Calculated properties

In4Al2S9 (Cmc2_1, No. 36) by DFT-HSE06 → calculated band gap Eg 2.67 eV
MgZnGaS3Cl (Pc, No. 7) by DD-RSH-CAM with spin-orbit coupling → calculated band gap Eg 3.67 eV
MnGaN2 (I-42d, No. 122) by DFT-r2SCAN → calculated band gap Eg 0.00 eV
Ti13P2S27 (P1) by HSE06+D3 → calculated band gap Eg 0.28 eV